{"formula": "hydroxylated m-HfO2(-111) with terminal and bridging OH coverages of 2.3 and 2.3 nm⁻²", "case": "surface Hf atom (bonded to 6 O and H; 1.6 Å below the adsorbate-free surface's top heavy atom) beside the adsorbed product of the step O-SiH2(NEt2)* + H2O → O-SiH2(OH)* + HNEt2 (earlier: SiH2(NEt2)2 binds at O-H and loses NEt2 as HNEt2), coverage 0.76 per nm²", "xc": "r2SCAN ΔSCF on r2SCAN+rVV10 geometries", "remark": "its lab check passed, but had no case like this; its calibration, in a metal, may not carry over; the product may have lower forms; less sure for a transition metal in a compound", "Hf 4f7/2 core ionization energy (relative to the vacuum level of the surface with no adsorbate, calibrated using one experimental peak) [eV]": 21.35}